Simulation summary

- non-crystalline InGaZnO4, Ga atom (with a share of the trapped electrons; neighbours O at 1.92, 1.93 and 1.96 Å; nearest metal Zn at 2.49 Å; 1.6 Å from the defect) at an O vacancy holding one H (charge -1; as H on metal; the missing O was bonded to 2 Ga and 1 Zn; nearest metals Ga at 1.6 Å, Zn at 1.6 Å, Ga at 1.9 Å, Zn at 3.6 Å and Ga at 3.8 Å): DFT-r2SCAN (remark: not checked against measurements; a learned potential made the glass; metals trap two of the electrons, and in HSE06 such forms are almost never as stable as charge +1; includes a lasting rearrangement of the glass; without the cell's charged background, about 0.2 eV higher per unit of positive charge; with the core hole its sign may differ) initial-state Ga 1s binding-energy shift (relative to its element's mean in the defect-free film) 0.01 eV, initial-state Ga 1s binding-energy shift (relative to the same atom without the defect) -0.10 eV